DFT results

Formula  Space group  Theory  Remark  Result
Cl6CrTm  C2, no. 5  r2SCAN+U+rVV10 shifted to the HSE06 gap  4f levels left out  optical absorption edge at 1 μm⁻¹ (direct transitions only) 4.24 eV; calculated absorption edge offset above Eg 0.21 eV; optical absorption edge at 10 μm⁻¹ (direct transitions only) 4.41 eV; direct absorption coefficient at 589 nm 0.00 per μm; η_max of an ideal 0.5 μm thick solar cell (direct transitions only) 0.0 %
Ca2PI  R-3m  r2SCAN+rVV10  -  valence-band separation Ev1 − Ev2 0.00 eV
Ca3Ga2Pt2  Pbcm, no. 57  r²SCAN  -  PDOS(EF) of calcium 3d orbitals per eV per atom of Ca 0.22; PDOS(EF) of platinum 5d orbitals per eV per atom of Pt 0.15; PDOS(EF) of gallium 4s orbitals per eV per atom of Ga 0.022; PDOS(EF) of gallium 4p orbitals per eV per atom of Ga 0.62
FrH2P  Pmmn, no. 59  HSE06  -  calculated direct gap Eg^dir 2.58 eV; calculated Eg^SOC 2.57 eV; calculated min. direct gap (incl. SOC) 2.57 eV
Ag2AuF8Tl  P-1, no. 2  r²SCAN  -  thallium 6s occupation number per atom 0.7; band center ε_6s − E_VBM of occupied Tl states -6.39 eV; thallium 6p occupation number per atom 0.5; band center ε_6p − E_VBM of occupied Tl states -4.36 eV; silver 4d occupation number per atom 9.9; band center ε_4d − E_VBM of occupied Ag states -0.67 eV
FeIrSr2  R3m, no. 160  r2SCAN+rVV10  -  iron 3d occupation number per atom 6.7; barycentre of the filled part of the Fe 3d band referenced to the Fermi energy -3.02 eV; iridium 5d occupation number per atom 8.5; barycentre of the filled part of the Ir 5d band referenced to the Fermi energy -2.59 eV
RbLiBi2Mo4O16  C2/c  r2SCAN shifted to the HSE06 gap  -  n∞ 2.20; high-frequency dielectric constant 4.82; n(589 nm) 2.28; zero-frequency electronic birefringence Δn(0) 0.059; double refraction for 589 nm light 0.074; νd 20
FeGe4La2Ni  Amm2, no. 38  r²SCAN  -  PDOS(EF) of lanthanum 5d orbitals per eV per atom of La 0.37; PDOS(EF) of lanthanum 4f orbitals per eV per atom of La 0.069; PDOS(EF) of iron 3d orbitals per eV per atom of Fe 0.66; PDOS(EF) of nickel 3d orbitals per eV per atom of Ni 0.50; PDOS(EF) of germanium 4s orbitals per eV per atom of Ge 0.042; PDOS(EF) of germanium 4p orbitals per eV per atom of Ge 0.18